When ordered Si0.5Ge0.5 (space group P-6m2, #187) is calculated with GFN1-xTB (tight binding), the bulk modulus is 76 GPa.

When SnCd3Se2Te2 (space group C2/m, #12) is calculated with PET-OMAD-S (machine-learned potential), the bulk modulus is 53 GPa.

We ran r2SCAN on YGa3 (space group Pm-3m) (on the lattice of YAl3) and found that its bulk modulus is 74 GPa.

When Ag2Y (space group Fd-3m, #227) (on the lattice of Li2Y) is calculated with LDA, the bulk modulus is 61 GPa.

We ran PET-OMat-S (machine-learned potential) on TaCuIrCo (space group Pmmm, #47) and found that its bulk modulus is 237 GPa.

We ran PBEsol on hexagonal diamond Si (space group P63/mmc) and found that its bulk modulus is 93 GPa. In the lab, Si (diamond, Fd-3m) shows a bulk modulus of 97.7 GPa (0 K).

We ran MACE-MPA-0 (machine-learned potential) on K2FeCoSe4 (space group C2, #5) and found that its bulk modulus is 19 GPa.

When Li2FeCuO4 (space group I-4m2) is calculated with PET-OMat-S (machine-learned potential), the bulk modulus is 131 GPa.

We ran r2SCAN+D3(BJ) on ordered Cd0.5Hg0.5Se (space group P-4m2, #115) and found that its bulk modulus is 53 GPa.

When InGaAlN3 (space group Cc, #9) is calculated with PET-OMAD-S (machine-learned potential), the bulk modulus is 168 GPa.

When TlAlPAs (space group P3m1) is calculated with PET-OMAD-S (machine-learned potential), the bulk modulus is 60 GPa.

We ran PBE on Sr2TiSnO6 (space group Fm-3m, #225) (on the lattice of Ba2TiSnO6) and found that its bulk modulus is 121 GPa.